* Al2In2P3Sb (space group R3m), ε_biax = +2% in the (11-20) plane: HSE calculated band-gap energy 0.82 eV
* AlGa2ScN4 (space group Amm2), under uniaxial strain of -0.75% in the [100] direction: evGW0@r2SCAN calculated band-gap energy 3.84 eV
* LuTiSbO6 (space group P312): HSE calculated band-gap energy 4.55 eV
* CdSc2Zn (space group P4/mmm): HISS+SOC calculated band-gap energy 0.00 eV
* AlGa2InP4 (space group P3m1), fixed InGa2AlAs4 cell: r²SCAN calculated band-gap energy 1.13 eV
* Ta4CN3 (space group Pm): TM calculated band-gap energy 0.00 eV
* BaLaCu2Sb2 (space group P-3m1): HSE calculated band-gap energy 0.00 eV
* LuScO3 (space group P-6m2): r²SCAN calculated band-gap energy 2.20 eV
* KNO2 (space group C2): HSE calculated band-gap energy 4.46 eV
* LuBiO4 (space group C2/c): HSE calculated band-gap energy 2.27 eV
* Sc2ZrPd2Pt (space group Immm): HSE calculated band-gap energy 0.00 eV
* hcp Al (space group P63/mmc), uniaxial strain ∥ [0001]: +1.6%, transverse dimensions constant: vdW-DF2 calculated band-gap energy 0.00 eV [measured: unstrained Al (Fm-3m): band gap = 0 eV (a metal, no gap)]